First-principles data

crystal & case & theory & remark & segregation energy from a substitutional site in bulk Mo (negative if bound) (most stable site) [eV] \\
\hline
bcc Mo Σ5 (210)[001] symmetrical tilt grain boundary with Al impurity & area per solute atom of 0.89 nm² & r2SCAN & this method missed its lab check & -0.27 \\